{"compound": "Pbca ZnSb(010) on P-3m1 SrMg2Sb2(0001)", "method": "r2SCAN+rVV10 with HSE06 band edges", "valence band offset (ZnSb relative to SrMg₂Sb₂) [eV]": 0.38, "conduction band offset (ZnSb relative to SrMg₂Sb₂) [eV]": -0.34}
{"compound": "film of chalcopyrite MgGeAs₂ (001) on tetragonal CdSnP₂ (100), coincidence cell 3", "method": "r2SCAN+rVV10 with HSE06 band edges", "remark": "not checked against measurements", "valence band offset (MgGeAs₂ relative to CdSnP₂) [eV]": 0.19}
{"compound": "R-3m RbLaS2(0001) on I-42d SiO2(101)", "method": "r2SCAN+rVV10 with HSE06 band edges", "valence band offset (RbLaS₂ relative to SiO₂) [eV]": 6.54, "conduction band offset (RbLaS₂ relative to SiO₂) [eV]": 2.14}
{"compound": "film of chalcopyrite CuAlTe₂ (110) on cubic PbSe (110)", "method": "r2SCAN+rVV10 with HSE06 band edges", "remark": "this method missed its lab check", "valence band offset (CuAlTe₂ relative to PbSe) [eV]": 0.00, "conduction band offset (CuAlTe₂ relative to PbSe) [eV]": 1.96}
{"compound": "film of tetragonal ZnSnAs₂ (101) on tetragonal AgInSe₂ (101), coincidence cell 2", "method": "HSE06 hybrid DFT", "remark": "this method missed its lab check", "valence band offset (ZnSnAs₂ relative to AgInSe₂) [eV]": 0.37, "conduction band offset (ZnSnAs₂ relative to AgInSe₂) [eV]": 0.14}
{"compound": "film of cubic Ca₃BiN (100) on tetragonal Ca₄As₂O (001)", "method": "r2SCAN+rVV10 with HSE06 band edges", "remark": "this method missed its lab check", "valence band offset (Ca₃BiN relative to Ca₄As₂O) [eV]": 0.90}
{"compound": "film of tetragonal CdSnAs₂ (100) on cubic InAs (100), coincidence cell 3", "method": "r2SCAN+rVV10 with dielectric-dependent hybrid r2SCAN band edges", "remark": "not checked against measurements", "valence band offset (CdSnAs₂ relative to InAs) [eV]": 0.06, "conduction band offset (CdSnAs₂ relative to InAs) [eV]": -0.04}
{"compound": "film of ferroelectric orthorhombic HfO₂ (100) on orthorhombic CaSO₄ (010)", "method": "r2SCAN+rVV10 with HSE06 band edges", "valence band offset (HfO₂ relative to CaSO₄) [eV]": 0.41, "conduction band offset (HfO₂ relative to CaSO₄) [eV]": -1.77}
{"compound": "film of tetragonal CuAlSe₂ (110) on cubic Si (110)", "method": "r2SCAN+rVV10", "remark": "not checked against measurements", "valence band offset (CuAlSe₂ relative to Si) [eV]": -0.33, "conduction band offset (CuAlSe₂ relative to Si) [eV]": 0.45}
{"compound": "Pmn21 Cu2MgSiSe4(010) on Pnma BiCuS2(001)", "method": "r2SCAN+rVV10 with HSE06 band edges", "remark": "this method missed its lab check", "valence band offset (Cu₂MgSiSe₄ relative to BiCuS₂) [eV]": 0.15}
{"compound": "film of cubic SrTiO₃ (100) on cubic InP (100)", "method": "r2SCAN+rVV10 with HSE06 band edges", "valence band offset (SrTiO₃ relative to InP) [eV]": -0.93, "conduction band offset (SrTiO₃ relative to InP) [eV]": 1.02}
{"compound": "film of chalcopyrite MgGeAs₂ (001) on cubic InAs (100)", "method": "r2SCAN+rVV10 with HSE06 band edges", "remark": "not checked against measurements", "valence band offset (MgGeAs₂ relative to InAs) [eV]": -0.25}
{"compound": "P-4m2 InGaP2(100) [zincblende (110)] on Fm-3m PbS(100)", "method": "r2SCAN+rVV10 with HSE06 band edges", "remark": "this method missed its lab check", "valence band offset (InGaP₂ relative to PbS) [eV]": -0.17, "conduction band offset (InGaP₂ relative to PbS) [eV]": 1.31}
{"compound": "film of trigonal AgScSe₂ (101̄0) on orthorhombic SnS (100)", "method": "r2SCAN+rVV10 with HSE06 band edges", "remark": "this method missed its lab check", "valence band offset (AgScSe₂ relative to SnS) [eV]": -0.21, "conduction band offset (AgScSe₂ relative to SnS) [eV]": 0.02}
{"compound": "film of tetragonal AgInS₂ (101) on tetragonal ZnSnAs₂ (101), coincidence cell 2", "method": "HSE06 hybrid DFT", "remark": "this method missed its lab check", "valence band offset (AgInS₂ relative to ZnSnAs₂) [eV]": -0.50, "conduction band offset (AgInS₂ relative to ZnSnAs₂) [eV]": 0.29}
{"compound": "film of tetragonal ZnSnAs₂ (101) on tetragonal AgGaSe₂ (101)", "method": "HSE06 hybrid DFT", "remark": "this method missed its lab check", "valence band offset (ZnSnAs₂ relative to AgGaSe₂) [eV]": 0.54, "conduction band offset (ZnSnAs₂ relative to AgGaSe₂) [eV]": -0.20}
{"compound": "film of orthorhombic FeSe₂ (010) on SiO₂ (100) [I4̄2d]", "method": "r2SCAN+rVV10 with HSE06 band edges", "valence band offset (FeSe₂ relative to SiO₂) [eV]": 3.85, "conduction band offset (FeSe₂ relative to SiO₂) [eV]": -2.42}
{"compound": "P4mm BaTiO3(110) on R-3m SrCN2(01-12)", "method": "r2SCAN+rVV10 with HSE06 band edges", "valence band offset (BaTiO₃ relative to SrCN₂) [eV]": -0.50, "conduction band offset (BaTiO₃ relative to SrCN₂) [eV]": -1.63}
{"compound": "P63mc AlN(11-20) on Fm-3m SrO(100)", "method": "r2SCAN+rVV10 with HSE06 band edges", "valence band offset (AlN relative to SrO) [eV]": 2.24, "conduction band offset (AlN relative to SrO) [eV]": 3.11}
{"compound": "film of hexagonal ZnS (0001)A [4H polytype] on fluorite CaF₂ (111)", "method": "r2SCAN+rVV10 with HSE06 band edges", "valence band offset (ZnS relative to CaF₂) [eV]": 4.33, "conduction band offset (ZnS relative to CaF₂) [eV]": -1.72}
{"compound": "film of monoclinic Te₂O₅ (001) on monoclinic MgV₂O₆ (001)", "method": "r2SCAN+rVV10 with HSE06 band edges", "valence band offset (Te₂O₅ relative to MgV₂O₆) [eV]": -0.01, "conduction band offset (Te₂O₅ relative to MgV₂O₆) [eV]": -0.63}
{"compound": "film of cubic Ar (111) on hexagonal SrTa₄O₁₁ (112̄0)", "method": "r2SCAN+rVV10 with HSE06 band edges", "valence band offset (Ar relative to SrTa₄O₁₁) [eV]": -3.56, "conduction band offset (Ar relative to SrTa₄O₁₁) [eV]": 1.95}
{"compound": "film of monoclinic Te₂O₅ (001) on cubic CdS (110)", "method": "r2SCAN+rVV10 with HSE06 band edges", "valence band offset (Te₂O₅ relative to CdS) [eV]": -1.66, "conduction band offset (Te₂O₅ relative to CdS) [eV]": -0.44}
{"compound": "film of orthorhombic LaAsTe (100) on cubic SiGe (110)", "method": "r2SCAN+rVV10 with HSE06 band edges", "remark": "this method missed its lab check", "valence band offset (LaAsTe relative to SiGe) [eV]": 0.05}
{"compound": "film of tetragonal Si₃Ge (112) [diamond structure (110)] on rhombohedral GeSb₂Te₄ (0001)", "method": "r2SCAN+rVV10 with HSE06 band edges", "remark": "this method missed its lab check", "valence band offset (Si₃Ge relative to GeSb₂Te₄) [eV]": -0.31, "conduction band offset (Si₃Ge relative to GeSb₂Te₄) [eV]": 0.39}
{"compound": "film of tetragonal PdSe (100) on CdSb-type ZnAs (001)", "method": "r2SCAN+rVV10 with HSE06 band edges", "valence band offset (PdSe relative to ZnAs) [eV]": -0.64, "conduction band offset (PdSe relative to ZnAs) [eV]": -0.66}
{"compound": "film of cubic CuBr (100) on tetragonal ZnSnAs₂ (100), coincidence cell 3", "method": "r2SCAN+rVV10", "remark": "not checked against measurements", "valence band offset (CuBr relative to ZnSnAs₂) [eV]": 0.52, "conduction band offset (CuBr relative to ZnSnAs₂) [eV]": 1.11}
{"compound": "P63mc KSnAs(10-10) on P-3m1 BaMg2Bi2(0001)", "method": "r2SCAN+rVV10 with HSE06 band edges", "remark": "this method missed its lab check", "valence band offset (KSnAs relative to BaMg₂Bi₂) [eV]": -0.06}
{"compound": "P4/nmm Bi2OS2(001) on F-43m BN(100)", "method": "r2SCAN+rVV10 with HSE06 band edges", "valence band offset (Bi₂OS₂ relative to BN) [eV]": 0.17, "conduction band offset (Bi₂OS₂ relative to BN) [eV]": -4.96}
{"compound": "film of tetragonal CdSnP₂ (101) on tetragonal AgGaSe₂ (101)", "method": "r2SCAN+rVV10", "remark": "this method missed its lab check", "valence band offset (CdSnP₂ relative to AgGaSe₂) [eV]": 0.07, "conduction band offset (CdSnP₂ relative to AgGaSe₂) [eV]": 0.08}
{"compound": "film of zinc-blende BeTe (100) on tetragonal ZnSnAs₂ (100), coincidence cell 3", "method": "r2SCAN+rVV10 with HSE06 band edges", "remark": "not checked against measurements", "valence band offset (BeTe relative to ZnSnAs₂) [eV]": -0.24, "conduction band offset (BeTe relative to ZnSnAs₂) [eV]": 1.50}
{"compound": "film of antiperovskite Sr₃BiN (100) on tetragonal AgTcO₄ (001)", "method": "r2SCAN+rVV10 with HSE06 band edges", "remark": "this method missed its lab check", "valence band offset (Sr₃BiN relative to AgTcO₄) [eV]": 2.52, "conduction band offset (Sr₃BiN relative to AgTcO₄) [eV]": 0.59}